DFT results

[r²SCAN] BaZrIr (100) (P4/nmm), film 9.3 angstroms in thickness: surface energy = 1.00 J/m2
[r²SCAN] LaY2ScIn4 (10-10) (R-3m), film 7.6 angstroms in thickness: surface energy = 0.97 J/m2